Simulation summary

* α-quartz SiO2 (space group P3221), C on O's site next to P on Si's site, net spin 1 μB at charge +2 and 2 μB at charge +1, in a metastable form at charge +1: HISS (remark: one charge is never the lowest (negative U); it has rearranged away from the named sites; a lower electronic state was found; the pair isn't bound at some charges; the carrier changes its orbital on the way; one vibration describes it poorly; other motions may carry the capture; such barriers missed their lab check, and real ones can be far lower) Marcus capture barrier (hole capture at charge +1) 0.18 eV
* c-Si, complex of substitutional tellurium and substitutional tellurium (TeSi–TeSi), total spin moment of 0 μB in the +2 charge state and 1 μB in the +1 charge state: HISS (remark: it has rearranged away from the named sites; such barriers missed their lab check, and real ones can be far lower) Marcus capture barrier (electron capture at charge +2) 0.67 eV
* monoclinic HfO2 (space group P21/c), interstitial Ni, net spin 1 μB at charge +1 and 0 μB at charge 0: DD-r2SCAN (remark: a lower electronic state was found; other motions may carry the capture; one vibration describes it poorly; the host also self-traps holes; such barriers missed their lab check, and real ones can be far lower) Marcus capture barrier (hole capture at charge 0) 1.44 eV
* 4H-SiC (space group P63mc), vanadium (V, which isn't a vacancy) on Si's site next to a vacancy of C, on the hexagonal site of C and the quasi-cubic site of Si, net spin 1 μB at charge +2 and 2 μB at charge +1, in a metastable form at charge +1: HISS (remark: such barriers missed their lab check, and real ones can be far lower) Marcus capture barrier (hole capture at charge +1) 0.00 eV
* wurtzite GaN (space group No. 186), complex of a nitrogen vacancy and sulfur substituting for nitrogen (VN–SN), total spin moment of 0 μB in the +2 charge state and 1 μB in the +1 charge state: HISS (remark: the pair isn't bound at some charges; such barriers missed their lab check, and real ones can be far lower) Marcus capture barrier (electron capture at charge +2) 0.04 eV, classical capture barrier from the configuration-coordinate curves (hole capture at charge +1) 1.43 eV, Marcus capture barrier (hole capture at charge +1) 1.26 eV
* rutile TiO2, ruthenium substituting for titanium (RuTi), total spin moment of 2 μB in the +2 charge state and 3 μB in the +1 charge state: DD-r2SCAN (remark: depends on the cell's size; from an extrapolated curve; such barriers missed their lab check, and real ones can be far lower) Marcus capture barrier (electron capture at charge +2) 1.54 eV
* monoclinic ZrO2 (space group No. 14), silver substituting for zirconium (AgZr), total spin moment of 1 μB in the -2 charge state and 0 μB in the -3 charge state: DD-r2SCAN (remark: the host also self-traps holes; such barriers missed their lab check, and real ones can be far lower) Marcus capture barrier (hole capture at charge -3) 0.80 eV